## Mo4Co2C (Fd-3m)
r²SCAN results
volume: 12.7 Å³ per atom

## HfNi2Al5 (I4/mmm)
r²SCAN results
volume: 14.3 Å³ per atom